DFT results

NbCu2Ag (space group P4/mmm, No. 123)
functional: HSE06
density of states within about 0.2 eV of the Fermi level: 0.541 states/eV per atom
mean Fermi velocity: 4.866 10⁵ m/s

Hf4GeC2S (space group P-6m2, No. 187)
functional: rev-vdW-DF2
density of states within about 0.2 eV of the Fermi level: 0.323 states/eV per atom